First-principles data

HSE06 hybrid DFT predicts that Na2TlPSe4 [I-42m] has a heat of formation of -0.69 eV per atom.

DFT (PBEsol) predicts that Be3Cd2S5 [I-4m2] has a heat of formation of -0.83 eV per atom.

WC predicts that ordered Cd0.25Hg0.25Zn0.5S [I-42m] (remark: doubtful: it includes the strain energy of another functional's geometry) has a heat of formation of -0.60 eV per atom.

PET-OMat-S (machine-learned potential) gives AgBaN [C2/c] a heat of formation of -0.19 eV per atom.

DFT (PBEsol) gives SeSn3Te2 [P-3m1] (ordered, space group P-3m1, 17% unlike pairs) a heat of formation of -0.34 eV per atom.

MACE-MPA-0 (machine-learned potential) gives Ag7Ni3 [C2/m] a heat of formation of 0.21 eV per atom.

DFT-LDA gives O6SeSrZr [P312] (remark: doubtful: it includes the strain energy of another functional's geometry) a heat of formation of -2.47 eV per atom.

rSCAN predicts that BiO6Sc3 [R-3] has a heat of formation of -3.12 eV per atom.